* Ba2NpVS6 [C2/m]: r2SCAN formation energy -1.9 eV/atom
* AlPd₆La [P4/mmm]: r2SCAN formation energy -0.7 eV/atom
* CoGe₂ [Pnnm]: r2SCAN formation energy 0.1 eV/atom
* NbAtCl₃ [Immm]: r2SCAN+rVV10 formation energy -1.3 eV/atom
* ScTe2 [Cmcm]: r2SCAN+rVV10 formation energy -1.1 eV/atom
* Ga₃Au₄La [P4/mmm]: r2SCAN formation energy -0.5 eV/atom
* LaBa₈ [I4/mmm]: r2SCAN formation energy 0.1 eV/atom
* BaPdBi3 [Pmn21]: r2SCAN+rVV10 formation energy -0.6 eV/atom